{"compound": "TaNbIr6", "space_group": "P4/mmm", "method": "r2SCAN", "E_f [eV atom⁻¹]": -0.7}
{"compound": "SrLa5Ni2N6", "space_group": "P4/nmm", "method": "r2SCAN", "E_f [eV atom⁻¹]": -1.2}
{"compound": "Ni9Ge", "space_group": "P4/m", "system": "(100) surface", "method": "r2SCAN", "E_vac − E_F [eV]": 4.7}
{"compound": "MgZr2SnO6", "space_group": "Pc", "method": "r2SCAN+rVV10", "E_f [eV atom⁻¹]": -3.1}
{"compound": "RhB", "space_group": "I41md", "method": "r2SCAN", "shear modulus G [GPa]": 78, "E [GPa]": 214}
{"compound": "FeCoAl2", "space_group": "I4/mmm", "system": "double counting: fixed, bands: r2scan, kelvin: 600", "method": "r2SCAN+DMFT at 600 K with a fixed double counting, paramagnetic", "DMFT-calculated electronic gap of the paramagnet [eV]": 0.0, "largest long-lived local moment along one axis in paramagnetic DMFT [Bohr magnetons]": 0.48, "largest equal-time local moment ⟨m_z²⟩^(1/2) from dynamical mean-field theory (DMFT) [Bohr magnetons]": 1.64}
{"compound": "Cs3MnI5", "space_group": "I4/mcm", "method": "r2SCAN+U+rVV10", "E_f [eV atom⁻¹]": -1.5}
{"compound": "LaCu3O6", "space_group": "P-1", "method": "r2SCAN", "ρ_calc [g/cm^3]": 6.37, "formation energy with respect to competing phases [meV/atom]": 91, "cohesive energy [eV atom⁻¹]": 4.63}
{"compound": "NdScTe3", "space_group": "Cmcm", "system": "no spin", "method": "r2SCAN+rVV10", "volume [Å³ per atom]": 30}
{"compound": "FeHfZrS5", "space_group": "P21/m", "method": "r2SCAN+rVV10", "net spin moment [Bohr magnetons per atom]": 0.0}
{"compound": "Bi2IrO5", "space_group": "C2/c", "method": "r2SCAN", "E_f [eV atom⁻¹]": -1.1}
{"compound": "Sr2MgMn2P2O2", "space_group": "I4/mmm", "method": "r2SCANh", "E_g (r2SCANh) [eV]": 1.69, "ΔE_g (smallest vertical gap minus band gap, r²SCANh) [eV]": 0.02}
{"compound": "HgCrO4", "space_group": "P21/c", "method": "HSE06", "calculated band gap [eV]": 3.2}
{"compound": "LaTh2Mn3C6", "space_group": "Amm2", "system": "(131) surface", "method": "r2SCAN", "γ_surf [J m⁻²]": 1.5}
{"compound": "Au3SbSe4", "space_group": "P-1", "method": "r2SCAN+rVV10", "volume [Å³ per atom]": 24}
{"compound": "CuBS2", "space_group": "Pna2_1", "method": "r2SCAN", "net spin moment [Bohr magnetons per atom]": 0.0}